Simulation summary

Within DD-RSH-CAM, CsCuF$_6$ [R$\bar{3}$] (remark: doubtful: the cell may not be fully relaxed) is found to have a calculated smallest direct gap of 6.167 eV.
Within r2SCAN+D3(BJ), TiPt$_2$S$_2$Se$_4$ [P3m1] (on the lattice of HfPt2S2Se4) is found to have a calculated smallest direct gap of 0.172 eV.
Within PBEsol+D3(BJ), C$_{10}$H$_{12}$O$_8$ [P$\bar{1}$] (at 2 GPa) is found to have a calculated smallest direct gap of 2.893 eV.
Within hybrid DFT (HSE06), Ba2Cu2ZnO2S2 [I4/mmm] is found to have a calculated smallest direct gap of 1.997 eV.